compound	space group	method	result
W3RhB3	Cmcm	r2SCAN meta-GGA	unscreened plasma frequency 3.54 eV; rms band velocity at the Fermi level 3.43 ×10⁵ m/s; ρλ 15.5 ×10⁻¹⁶ Ω m²; minimum plasma frequency 2.93 eV; highest plasma frequency ωp in any direction 4.27 eV; ρλ product along the best axis 11.2 ×10⁻¹⁶ Ω m²
Dy4BIBr4	C2/m	r2SCAN+rVV10	unscreened plasma frequency 2.16 eV; rms band velocity at the Fermi level 3.63 ×10⁵ m/s; ρλ 41.5 ×10⁻¹⁶ Ω m²; minimum plasma frequency 0.85 eV; highest plasma frequency ωp in any direction 3.44 eV; ρλ product along the best axis 17.5 ×10⁻¹⁶ Ω m²
cubic Li3Ag2Ge3	Pn-3m	r2SCAN meta-GGA	unscreened plasma frequency 4.33 eV; rms band velocity at the Fermi level 7.85 ×10⁵ m/s; ρλ 22.5 ×10⁻¹⁶ Ω m²
TiTa5C6	C2/m	r2SCAN meta-GGA	unscreened plasma frequency 7.09 eV; rms band velocity at the Fermi level 8.40 ×10⁵ m/s; ρλ 8.48 ×10⁻¹⁶ Ω m²; minimum plasma frequency 6.82 eV; highest plasma frequency ωp in any direction 7.25 eV; ρλ product along the best axis 8.11 ×10⁻¹⁶ Ω m²
monoclinic Ag3Zn3Al2	C2/m	r2SCAN meta-GGA	unscreened plasma frequency 6.25 eV; rms band velocity at the Fermi level 10.3 ×10⁵ m/s; ρλ 13.9 ×10⁻¹⁶ Ω m²; minimum plasma frequency 5.42 eV; highest plasma frequency ωp in any direction 7.07 eV; ρλ product along the best axis 10.9 ×10⁻¹⁶ Ω m²
orthorhombic La6ZnIn5	Cmmm	r2SCAN meta-GGA	unscreened plasma frequency 2.77 eV; rms band velocity at the Fermi level 3.78 ×10⁵ m/s; ρλ 29.4 ×10⁻¹⁶ Ω m²; minimum plasma frequency 2.60 eV; highest plasma frequency ωp in any direction 2.98 eV; ρλ product along the best axis 28.9 ×10⁻¹⁶ Ω m²
cubic FeCoNiAl	F-43m	r2SCAN meta-GGA	unscreened plasma frequency 6.80 eV; rms band velocity at the Fermi level 6.77 ×10⁵ m/s; ρλ 9.80 ×10⁻¹⁶ Ω m²; spin polarisation of the current 89 %
tetragonal Cu3GeO4	I-42m	r2SCAN+U	unscreened plasma frequency 0.54 eV; rms band velocity at the Fermi level 0.94 ×10⁵ m/s; ρλ 169 ×10⁻¹⁶ Ω m²; minimum plasma frequency 0.46 eV; highest plasma frequency ωp in any direction 0.58 eV; ρλ product along the best axis 157 ×10⁻¹⁶ Ω m²
monoclinic Co3PtTe8	C2/m	r2SCAN+rVV10	unscreened plasma frequency 3.97 eV; rms band velocity at the Fermi level 5.71 ×10⁵ m/s; ρλ 19.8 ×10⁻¹⁶ Ω m²; minimum plasma frequency 2.93 eV; highest plasma frequency ωp in any direction 4.51 eV; ρλ product along the best axis 15.6 ×10⁻¹⁶ Ω m²
HfCoAs	Pnma	r2SCAN meta-GGA	unscreened plasma frequency 0.83 eV; rms band velocity at the Fermi level 2.33 ×10⁵ m/s; ρλ 183 ×10⁻¹⁶ Ω m²; minimum plasma frequency 0.68 eV; highest plasma frequency ωp in any direction 0.97 eV; ρλ product along the best axis 133 ×10⁻¹⁶ Ω m²
orthorhombic LuNiGe2	Immm	r2SCAN meta-GGA	unscreened plasma frequency 4.03 eV; rms band velocity at the Fermi level 5.54 ×10⁵ m/s; ρλ 17.9 ×10⁻¹⁶ Ω m²; minimum plasma frequency 2.89 eV; highest plasma frequency ωp in any direction 4.64 eV; ρλ product along the best axis 13.6 ×10⁻¹⁶ Ω m²
rhombohedral Y2Co3Ni	R-3m	r2SCAN meta-GGA	unscreened plasma frequency 2.86 eV; rms band velocity at the Fermi level 4.10 ×10⁵ m/s; ρλ 26.3 ×10⁻¹⁶ Ω m²; minimum plasma frequency 2.52 eV; highest plasma frequency ωp in any direction 3.01 eV; ρλ product along the best axis 22.7 ×10⁻¹⁶ Ω m²
YCo2B2	C2/c	r2SCAN meta-GGA	unscreened plasma frequency 1.02 eV; rms band velocity at the Fermi level 1.52 ×10⁵ m/s; ρλ 78.2 ×10⁻¹⁶ Ω m²; minimum plasma frequency 0.76 eV; highest plasma frequency ωp in any direction 1.20 eV; ρλ product along the best axis 57.6 ×10⁻¹⁶ Ω m²
hexagonal Mg6In2Al	P-62m	r2SCAN meta-GGA	unscreened plasma frequency 6.24 eV; rms band velocity at the Fermi level 9.69 ×10⁵ m/s; ρλ 13.3 ×10⁻¹⁶ Ω m²; minimum plasma frequency 5.65 eV; highest plasma frequency ωp in any direction 7.27 eV; ρλ product along the best axis 10.2 ×10⁻¹⁶ Ω m²
Mg2Al3B10	P6/mmm	r2SCAN meta-GGA	unscreened plasma frequency 6.14 eV; rms band velocity at the Fermi level 12.2 ×10⁵ m/s; ρλ 16.8 ×10⁻¹⁶ Ω m²; minimum plasma frequency 4.59 eV; highest plasma frequency ωp in any direction 6.78 eV; ρλ product along the best axis 14.3 ×10⁻¹⁶ Ω m²
cubic ScCo4Zn	F-43m	r2SCAN meta-GGA	unscreened plasma frequency 4.53 eV; rms band velocity at the Fermi level 3.20 ×10⁵ m/s; ρλ 8.96 ×10⁻¹⁶ Ω m²; spin polarisation of the current 25 %
orthorhombic Zr2FeP	Amm2	r2SCAN meta-GGA	unscreened plasma frequency 2.45 eV; rms band velocity at the Fermi level 2.64 ×10⁵ m/s; ρλ 23.3 ×10⁻¹⁶ Ω m²; minimum plasma frequency 1.78 eV; highest plasma frequency ωp in any direction 2.97 eV; ρλ product along the best axis 16.3 ×10⁻¹⁶ Ω m²
tetragonal Mg9InSn2	P4/mmm	r2SCAN meta-GGA	unscreened plasma frequency 6.43 eV; rms band velocity at the Fermi level 10.2 ×10⁵ m/s; ρλ 12.7 ×10⁻¹⁶ Ω m²; minimum plasma frequency 6.09 eV; highest plasma frequency ωp in any direction 6.60 eV; ρλ product along the best axis 12.1 ×10⁻¹⁶ Ω m²
MnSi4P4	P1	r2SCAN meta-GGA	unscreened plasma frequency 1.72 eV; rms band velocity at the Fermi level 3.23 ×10⁵ m/s; ρλ 58.4 ×10⁻¹⁶ Ω m²; minimum plasma frequency 1.45 eV; highest plasma frequency ωp in any direction 2.04 eV; ρλ product along the best axis 42.5 ×10⁻¹⁶ Ω m²
Ru	P63/mmc	r2SCAN meta-GGA	unscreened plasma frequency 8.46 eV; rms band velocity at the Fermi level 5.91 ×10⁵ m/s; ρλ 4.44 ×10⁻¹⁶ Ω m²; minimum plasma frequency 7.81 eV; highest plasma frequency ωp in any direction 8.77 eV; ρλ product along the best axis 4.33 ×10⁻¹⁶ Ω m²
tetragonal LaYAg2Sb4	P4mm	r2SCAN+rVV10	unscreened plasma frequency 4.37 eV; rms band velocity at the Fermi level 8.31 ×10⁵ m/s; ρλ 25.2 ×10⁻¹⁶ Ω m²; minimum plasma frequency 1.46 eV; highest plasma frequency ωp in any direction 5.25 eV; ρλ product along the best axis 18.0 ×10⁻¹⁶ Ω m²
orthorhombic Zr3Rh4Ge4	Immm	r2SCAN meta-GGA	unscreened plasma frequency 3.01 eV; rms band velocity at the Fermi level 3.29 ×10⁵ m/s; ρλ 20.4 ×10⁻¹⁶ Ω m²; minimum plasma frequency 2.32 eV; highest plasma frequency ωp in any direction 3.95 eV; ρλ product along the best axis 12.9 ×10⁻¹⁶ Ω m²
tetragonal Mg7Ag	I4/mmm	r2SCAN meta-GGA	unscreened plasma frequency 7.61 eV; rms band velocity at the Fermi level 10.9 ×10⁵ m/s; ρλ 9.54 ×10⁻¹⁶ Ω m²; minimum plasma frequency 7.59 eV; highest plasma frequency ωp in any direction 7.66 eV; ρλ product along the best axis 9.47 ×10⁻¹⁶ Ω m²
Au6In5	Cmmm	r2SCAN meta-GGA	unscreened plasma frequency 6.22 eV; rms band velocity at the Fermi level 9.71 ×10⁵ m/s; ρλ 13.0 ×10⁻¹⁶ Ω m²; minimum plasma frequency 5.29 eV; highest plasma frequency ωp in any direction 6.96 eV; ρλ product along the best axis 10.7 ×10⁻¹⁶ Ω m²